First-principles data

According to r2SCAN+rVV10, triclinic C34H28S2 (P-1, triclinic) has an average C Bader charge of -0.05 e, an average H Bader charge of 0.04 e and an average S Bader charge of 0.26 e.

At the r2SCAN level, YAlGeO5 (Pbam) shows an average Y Bader charge of 2.28 e, an average Al Bader charge of 2.59 e, an average Ge Bader charge of 2.51 e and an average O Bader charge of -1.48 e.

At the r2SCAN+rVV10 level, SrTmAgSe3 (P21/m) shows an average Ag Bader charge of 0.12 e, an average Sr Bader charge of 1.53 e, an average Tm Bader charge of 1.90 e and an average Se Bader charge of -1.18 e.

According to r2SCAN, orthorhombic In2NiTb (Cmcm, orthorhombic) has an average Tb Bader charge of 1.48 e, an average Ni Bader charge of -0.86 e and an average In Bader charge of -0.31 e.

According to r2SCAN, orthorhombic In3Mg5 (Fmmm, orthorhombic) has an average Mg Bader charge of 1.29 e and an average In Bader charge of -2.15 e.

At the r2SCAN+U level, Ag5Cu3F12 (P-62m) shows an average Ag Bader charge of 0.91 e, an average Cu Bader charge of 1.43 e and an average F Bader charge of -0.73 e.

According to r2SCAN, tetragonal Al3Fe4Si (P4/mmm, tetragonal) has an average Fe Bader charge of -1.22 e, an average Al Bader charge of 1.48 e and an average Si Bader charge of 0.43 e.

At the r2SCAN level, tetragonal ZnRh5Ti4 (P4/mmm, tetragonal) shows an average Ti Bader charge of 1.48 e, an average Rh Bader charge of -1.25 e and an average Zn Bader charge of 0.32 e.

At the r2SCAN level, monoclinic Pt5Ni2Co2 (C2/m, monoclinic) shows an average Co Bader charge of 0.62 e, an average Ni Bader charge of 0.38 e and an average Pt Bader charge of -0.40 e.

According to r2SCAN, orthorhombic Ag2Y5Si2 (Cmce, orthorhombic) has an average Y Bader charge of 1.54 e, an average Ag Bader charge of -1.83 e and an average Si Bader charge of -2.02 e.

According to r2SCAN, hexagonal V2TiB6 (P6/mmm, hexagonal) has an average Ti Bader charge of 1.52 e, an average V Bader charge of 1.31 e and an average B Bader charge of -0.69 e.

At the r2SCAN level, Mg2Pd2Si (C2/c) shows an average Mg Bader charge of 1.59 e, an average Pd Bader charge of -1.53 e and an average Si Bader charge of -0.12 e.

At the r2SCAN+U level, tavorite-type Li2FeVP2O8F2 shows an average Li Bader charge of 0.92 e, an average Fe Bader charge of 2.10 e, an average V Bader charge of 2.07 e, an average P Bader charge of 3.89 e, an average O Bader charge of -1.53 e and an average F Bader charge of -0.79 e.

According to r2SCAN, rhombohedral In2Ni3Mg2 (R3m, rhombohedral) has an average Mg Bader charge of 1.57 e, an average Ni Bader charge of -0.95 e and an average In Bader charge of -0.15 e.

At the r2SCAN level, Bi4Cu3V2O14 (P-1) shows an average Bi Bader charge of 2.00 e, an average Cu Bader charge of 1.19 e, an average V Bader charge of 2.23 e and an average O Bader charge of -1.14 e.

According to r2SCAN+rVV10, monoclinic C7H5N3O (P21/c, monoclinic) has an average C Bader charge of 0.39 e, an average H Bader charge of 0.21 e, an average O Bader charge of -0.72 e and an average N Bader charge of -1.03 e.

According to r2SCAN+rVV10, monoclinic Bi3Pt2Sb (P21, monoclinic) has an average Pt Bader charge of -0.85 e, an average Bi Bader charge of 0.44 e and an average Sb Bader charge of 0.40 e.

At the r2SCAN level, rhombohedral AlZn12Ag6 (R-3, rhombohedral) shows an average Ag Bader charge of -0.43 e, an average Zn Bader charge of 0.11 e and an average Al Bader charge of 1.24 e.

According to r2SCAN+rVV10, C7H10Cl3NO4 (P31) has an average C Bader charge of 0.65 e, an average H Bader charge of 0.21 e, an average O Bader charge of -1.25 e, an average N Bader charge of -1.09 e and an average Cl Bader charge of -0.18 e.

At the r2SCAN+rVV10 level, triclinic C10H17Cl3CuN4O (P-1, triclinic) shows an average N Bader charge of -0.84 e, an average H Bader charge of 0.21 e, an average Cu Bader charge of 1.03 e, an average C Bader charge of 0.20 e, an average O Bader charge of -1.23 e and an average Cl Bader charge of -0.65 e.

According to r2SCAN+rVV10, Pb3SnI2Br6 (C2/m) has an average Pb Bader charge of 1.14 e, an average Sn Bader charge of 1.21 e, an average I Bader charge of -0.49 e and an average Br Bader charge of -0.61 e.

According to r2SCAN, FeAl6Si2 (P-62m) has an average Fe Bader charge of -4.13 e, an average Al Bader charge of 1.54 e and an average Si Bader charge of -2.54 e.

According to r2SCAN, Au2AgIn (Fm-3m) has an average Au Bader charge of -0.51 e, an average Ag Bader charge of 0.18 e and an average In Bader charge of 0.84 e.

At the r2SCAN level, CsNa2Si17 (Fd-3m) shows an average Cs Bader charge of 0.75 e, an average Na Bader charge of 0.82 e and an average Si Bader charge of -0.14 e.